## Ga3In3SSe5 (space group No. 8)
r²SCAN+D3(BJ) results
ΔE_f: -0.67 eV per atom

## Co2SiGe2 (space group No. 164)
SevenNet-l3i5 (machine-learned potential) results
C44: 31.72 GPa
polycrystalline Poisson's ratio ν (Hill average): 0.385
longitudinal wave velocity of the polycrystalline aggregate: 5.083 km s⁻¹
transverse acoustic velocity v_T in polycrystalline form: 2.195 km s⁻¹
Debye temperature from elastic wave velocities: 311.9 K

## CuK4RbO2S (space group No. 123)
HSE results
theoretical electronic band gap: 2.69 eV

## Al4CS2O2 (space group No. 36)
HSE results
average nearest-neighbor distance around S (CN = 3): 2.243 Å